| crystal | symmetry | functional | Fermi velocity [10⁵ m/s] |
|---|---|---|---|
| Rh6NbZr | P6_3/mmc, hexagonal | r²SCAN | 4.20 |